Crystal	Space group	Case	Functional	Result
BeCdSnO4	I-4	-	r²SCAN	elastic stiffness constant C33 90.75 GPa; elastic stiffness constant C44 37.51 GPa; polycrystalline Poisson's ratio ν (Hill average) 0.329; polycrystalline longitudinal elastic wave velocity v_l 5.136 km s⁻¹; aggregate shear-wave velocity V_S 2.592 km s⁻¹; elastic-constant Debye temperature T_D 363.9 K
Nb4C3P	R-3m	-	r²SCAN	elastic stiffness constant C33 418.3 GPa; elastic stiffness constant C44 135.9 GPa; polycrystalline Poisson's ratio ν (Hill average) 0.268; polycrystalline longitudinal elastic wave velocity v_l 7.853 km s⁻¹; aggregate shear-wave velocity V_S 4.419 km s⁻¹; elastic-constant Debye temperature T_D 630.7 K
K₂PbBr₆	I4/m, no. 87	-	PBEsol	elastic stiffness constant C33 22.23 GPa; elastic stiffness constant C44 4.62 GPa; median of the optical transition energies 3.918 eV; polycrystalline Poisson's ratio ν (Hill average) 0.350; polycrystalline longitudinal elastic wave velocity v_l 2.127 km s⁻¹; aggregate shear-wave velocity V_S 1.021 km s⁻¹
H₄GeNCl₃	R3, no. 146	with the lattice vectors of H₄SnNCl₃	rev-vdW-DF2	elastic stiffness constant C33 5.96 GPa; elastic stiffness constant C44 5.08 GPa; polycrystalline Poisson's ratio ν (Hill average) 0.204; polycrystalline longitudinal elastic wave velocity v_l 2.394 km s⁻¹; aggregate shear-wave velocity V_S 1.460 km s⁻¹; elastic-constant Debye temperature T_D 180.3 K
BeCdSeTe	P-4m2, no. 115	-	PBEsol	elastic stiffness constant C33 83.39 GPa; elastic stiffness constant C44 30.45 GPa; polycrystalline Poisson's ratio ν (Hill average) 0.312; polycrystalline longitudinal elastic wave velocity v_l 4.008 km s⁻¹; aggregate shear-wave velocity V_S 2.097 km s⁻¹; elastic-constant Debye temperature T_D 239.5 K
Zr₆O₂N	P-31m, no. 162	with the lattice vectors of Zr₆C₂N	PBEsol	elastic stiffness constant C33 259.3 GPa; elastic stiffness constant C44 64.61 GPa; polycrystalline Poisson's ratio ν (Hill average) 0.257; polycrystalline longitudinal elastic wave velocity v_l 6.118 km s⁻¹; aggregate shear-wave velocity V_S 3.499 km s⁻¹; elastic-constant Debye temperature T_D 454.6 K
TaSn2S6	R-3	-	rVV10	elastic stiffness constant C33 34.46 GPa; elastic stiffness constant C44 9.58 GPa; polycrystalline Poisson's ratio ν (Hill average) 0.267
PdPtAuZn	I4/mmm, no. 139	-	PBEsol	elastic stiffness constant C33 215.7 GPa; elastic stiffness constant C44 88.14 GPa; polycrystalline Poisson's ratio ν (Hill average) 0.387; polycrystalline longitudinal elastic wave velocity v_l 4.054 km s⁻¹; aggregate shear-wave velocity V_S 1.741 km s⁻¹; elastic-constant Debye temperature T_D 238.4 K
AuCu₄	I4/mmm, no. 139	-	PBEsol	elastic stiffness constant C33 174.5 GPa; elastic stiffness constant C44 81.30 GPa; polycrystalline Poisson's ratio ν (Hill average) 0.364; polycrystalline longitudinal elastic wave velocity v_l 4.431 km s⁻¹; aggregate shear-wave velocity V_S 2.049 km s⁻¹; elastic-constant Debye temperature T_D 295.6 K
Zr2AlO	P63/mmc	on the lattice of Ti2AlO	r²SCAN	elastic stiffness constant C33 479.1 GPa; elastic stiffness constant C44 211.7 GPa; polycrystalline Poisson's ratio ν (Hill average) 0.331; polycrystalline longitudinal elastic wave velocity v_l 8.268 km s⁻¹; aggregate shear-wave velocity V_S 4.160 km s⁻¹; elastic-constant Debye temperature T_D 593.7 K
Sr₂PtNi₃	R-3m, no. 166	-	HSE06	elastic stiffness constant C33 149.6 GPa; elastic stiffness constant C44 36.60 GPa; polycrystalline Poisson's ratio ν (Hill average) 0.318; polycrystalline longitudinal elastic wave velocity v_l 4.023 km s⁻¹; aggregate shear-wave velocity V_S 2.081 km s⁻¹; elastic-constant Debye temperature T_D 266.9 K
NiIr7	I4/mmm	-	r²SCAN	elastic stiffness constant C33 561.7 GPa; elastic stiffness constant C44 227.4 GPa; polycrystalline Poisson's ratio ν (Hill average) 0.264; polycrystalline longitudinal elastic wave velocity v_l 5.422 km s⁻¹; aggregate shear-wave velocity V_S 3.070 km s⁻¹; elastic-constant Debye temperature T_D 423.4 K
BaCaBiBr	R-3m, no. 166	-	r²SCAN	elastic stiffness constant C33 38.40 GPa; elastic stiffness constant C44 18.64 GPa; polycrystalline Poisson's ratio ν (Hill average) 0.295; polycrystalline longitudinal elastic wave velocity v_l 3.086 km s⁻¹; aggregate shear-wave velocity V_S 1.664 km s⁻¹; elastic-constant Debye temperature T_D 161.9 K
Ba6Re2N6O	R-3	-	PBEsol	elastic stiffness constant C33 83.50 GPa; elastic stiffness constant C44 22.63 GPa; largest local magnetic moment (spin contribution) 0.028 μ_B; polycrystalline Poisson's ratio ν (Hill average) 0.292; polycrystalline longitudinal elastic wave velocity v_l 3.854 km s⁻¹; aggregate shear-wave velocity V_S 2.090 km s⁻¹
WRu₄Ag₃	I4/mmm, no. 139	-	PBEsol	elastic stiffness constant C33 273.5 GPa; elastic stiffness constant C44 124.7 GPa; polycrystalline Poisson's ratio ν (Hill average) 0.326; polycrystalline longitudinal elastic wave velocity v_l 5.171 km s⁻¹; aggregate shear-wave velocity V_S 2.629 km s⁻¹; elastic-constant Debye temperature T_D 357.4 K
BaMgAsH	P4/nmm	-	HSE06	elastic stiffness constant C33 45.61 GPa; elastic stiffness constant C44 28.13 GPa; polycrystalline Poisson's ratio ν (Hill average) 0.220; polycrystalline longitudinal elastic wave velocity v_l 4.169 km s⁻¹; aggregate shear-wave velocity V_S 2.497 km s⁻¹; elastic-constant Debye temperature T_D 289.1 K
AuRhSe₂	P6₃/mmc, no. 194	-	N12	elastic stiffness constant C33 256.7 GPa; elastic stiffness constant C44 13.09 GPa; polycrystalline Poisson's ratio ν (Hill average) 0.372; polycrystalline longitudinal elastic wave velocity v_l 3.787 km s⁻¹; aggregate shear-wave velocity V_S 1.709 km s⁻¹; elastic-constant Debye temperature T_D 205.7 K
CaNiCl₆	R-3, no. 148	-	PBEsol	elastic stiffness constant C33 57.61 GPa; elastic stiffness constant C44 16.32 GPa; polycrystalline longitudinal elastic wave velocity v_l 4.046 km s⁻¹; aggregate shear-wave velocity V_S 2.015 km s⁻¹; elastic-constant Debye temperature T_D 240.1 K
ScMo₂B₆	P6/mmm, no. 191	-	HSE06	elastic stiffness constant C33 413.1 GPa; elastic stiffness constant C44 210.6 GPa; polycrystalline Poisson's ratio ν (Hill average) 0.205; polycrystalline longitudinal elastic wave velocity v_l 9.490 km s⁻¹; aggregate shear-wave velocity V_S 5.780 km s⁻¹; elastic-constant Debye temperature T_D 919.0 K
BaV₄O₆	P4/mmm, no. 123	-	PBEsol	elastic stiffness constant C33 341.5 GPa; elastic stiffness constant C44 124.0 GPa; polycrystalline Poisson's ratio ν (Hill average) 0.234; polycrystalline longitudinal elastic wave velocity v_l 8.064 km s⁻¹; aggregate shear-wave velocity V_S 4.750 km s⁻¹; elastic-constant Debye temperature T_D 710.6 K
VRuGa	P6₃/mmc, no. 194	-	PBEsol	elastic stiffness constant C33 449.9 GPa; elastic stiffness constant C44 18.71 GPa; polycrystalline Poisson's ratio ν (Hill average) 0.385
Hf₂MnIr₂NiAl₂	P-4m2, no. 115	-	PBEsol	elastic stiffness constant C33 285.8 GPa; elastic stiffness constant C44 98.57 GPa; polycrystalline Poisson's ratio ν (Hill average) 0.322; polycrystalline longitudinal elastic wave velocity v_l 4.963 km s⁻¹; aggregate shear-wave velocity V_S 2.542 km s⁻¹; elastic-constant Debye temperature T_D 347.3 K
NaAlAsH	P6₃mc, no. 186	-	LDA	elastic stiffness constant C33 45.77 GPa; elastic stiffness constant C44 22.83 GPa; polycrystalline Poisson's ratio ν (Hill average) 0.220; polycrystalline longitudinal elastic wave velocity v_l 5.110 km s⁻¹; aggregate shear-wave velocity V_S 3.061 km s⁻¹; elastic-constant Debye temperature T_D 386.2 K
TiWN	P4/nmm	-	PBEsol	elastic stiffness constant C33 502.8 GPa; elastic stiffness constant C44 108.4 GPa; polycrystalline Poisson's ratio ν (Hill average) 0.303; polycrystalline longitudinal elastic wave velocity v_l 6.181 km s⁻¹; aggregate shear-wave velocity V_S 3.289 km s⁻¹; elastic-constant Debye temperature T_D 481.4 K